Computed values

crystal  symmetry  theory  calculated E_g (with SOC) [eV]
Y5HfN6  C2/m  r²SCAN  0.00